Simulation summary

TiV2O6 in P-1 / r²SCAN+U / mass per unit volume: 3.89 g/cm3 / energy above the lowest-energy combination of other phases: 8 meV per atom
ScWP2 in P1, no spin / r²SCAN+rVV10 / mass per unit volume: 7.22 g/cm3 / cohesive energy: 5.92 eV per atom / N(E_F): 0.282 per eV per atom